Q: What does r2SCAN with HSE06 band edges give for Sr on Y's site in rhombohedral YOF (space group R-3m) (with the pure elements as reservoirs) (remark: not checked against measurements)?
A: The energy of defect formation with the Fermi level at the gap centre is 2.49 eV and the favoured charge state with the Fermi energy at the middle of the band gap is -1 e.